When LaLuAl2O6 in P21/c is calculated with DFT-r2SCAN, the mean bond length between the La site and its 4 nearest neighbours is 2.361 Å. We ran DFT-PBE on monoclinic La$_4$PO$_4$Cl in C2/m and found that its mean bond length between the La site and its 4 nearest neighbours is 2.378 Å.